Sn2C13Si (P3m1) was studied in PET-OMat-S (machine-learned potential), where its single-crystal elastic constant C44 equals 30.86 GPa and its Hill-averaged Poisson ratio equals 0.236.
Within PET-OMat-S (machine-learned potential), WAu4 (R-3m, #166) is found to have a single-crystal elastic constant C44 of 16.98 GPa, a Hill-averaged Poisson ratio of 0.462, an aggregate compressional wave velocity V_P of 3.052 km s⁻¹, a polycrystalline shear wave velocity of 0.807 km s⁻¹ and a Θ_D (elastic) of 105.8 K.